Simulation summary

CeScSe3 in Cmcm; r²SCAN; shortest Sc–Se distance: 2.64 Å; shortest Ce–Se distance: 2.94 Å
CaCrNpO₆ in P3̄1c; r²SCAN+U; shortest Cr–O distance: 1.98 Å; shortest Np–O distance: 2.02 Å; shortest Ca–O distance: 2.38 Å
Cs2KInBi2 in Ibam; r²SCAN+rVV10; shortest In–Bi distance: 3.01 Å; shortest K–Bi distance: 3.52 Å; shortest Cs–Bi distance: 3.84 Å
SrIn₂Sn in P4/mmm; r²SCAN; shortest In–In distance: 3.38 Å; shortest Sr–Sn distance: 3.38 Å
LiScI4 in C2/m; r²SCAN+rVV10; shortest Sc–I distance: 2.83 Å; shortest Li–I distance: 2.93 Å
KLuZnS₃ in Cmcm; r²SCAN; shortest Zn–S distance: 2.29 Å; shortest Lu–S distance: 2.69 Å; shortest K–S distance: 3.24 Å
SrRh₃Sb₂ in C2/m; r²SCAN; shortest Rh–Sb distance: 2.53 Å; shortest Sr–Sb distance: 3.21 Å
AgCu₃O₄ in P4₂/m; r²SCAN+U; shortest Cu–O distance: 1.94 Å; shortest Ag–O distance: 2.18 Å